DFT results

* hexagonal AlCuSe2 in P63/mmc: HSE06 calculated direct band gap 2.149 eV [observed: AlCuSe2 (I-42d): band gap 2.7 eV]
* hexagonal ZnAu in P-6m2: PET-OMAD-S (machine-learned potential) wavenumber of the lowest-lying optical phonon at the Brillouin zone centre (negative if imaginary) 144.7 cm-1
* tetragonal Co3Au4 in I4/mmm: SevenNet-l3i5 (machine-learned potential) (remark: without LO-TO splitting) ω_max(Γ) 203 cm-1
* rhombohedral NbWS2Se2 in R3m: rev-vdW-DF2 density of states N(E) averaged over approximately E_F ± 0.2 eV 0.479 states/eV per atom
* tetragonal SnSr2BaN in P4/mmm: r2SCAN-L E_form -0.71 eV atom⁻¹
* tetragonal Be2SrAs2 in I4/mmm: PET-MAD-S 1.6 (machine-learned potential) E_form -0.76 eV atom⁻¹
* rhombohedral Si5C2Ge3 in R3m, pressure: 6 GPa: r2SCAN lattice constant a 3.501 Å, unit-cell parameter c 44.34 Å, density 4.046 g/cm³, average nearest-neighbor distance ⟨d_NN⟩ 2.073 Å, shortest Ge–neighbor distance in the first coordination shell 2.251 Å, maximum distance from Ge to its first-shell neighbors 2.335 Å
* fluorite-type CoSi2 in Fm-3m: r2SCAN+rVV10 density of states N(E) averaged over approximately E_F ± 0.2 eV 0.323 states/eV per atom, average Fermi velocity 7.879 10⁵ m/s